Simulation summary

[r2SCAN+rVV10] CsMgAs in P4/nmm: K0 = 26 GPa
[r2SCAN meta-GGA] AuK₃Ge₄ in Pmmn: net magnetization = 0.0 μB per atom